compound & symmetry & system & functional & result \\
\hline
tetragonal NiCo2Ag & I4/mmm & constrained to the FeCo2Ni lattice & PBE & average DOS within approximately ±0.2 eV of the Fermi level 1.208 states/eV per atom; Fermi-surface average of vF 2.718 10⁵ m/s; near-EF spin polarization -76.05 %; largest local magnetic moment (spin contribution) 1.616 μ_B \\
trigonal PbSiCSn & P3m1 & - & PBE & average DOS within approximately ±0.2 eV of the Fermi level 0.325 states/eV per atom \\
WC-type molybdenum phosphide & - & -1% isotropic strain within the (10-10) plane & vdW-DF-cx & average DOS within approximately ±0.2 eV of the Fermi level 0.387 states/eV per atom; Fermi-surface average of vF 6.253 10⁵ m/s; strain energy 4.488 meV per atom; mean in-plane stress (negative in compression) -4.887 GPa \\
monoclinic Ni3RuGe4 & Pm & +3.6% [001] uniaxial strain & PW91 & average DOS within approximately ±0.2 eV of the Fermi level 0.290 states/eV per atom \\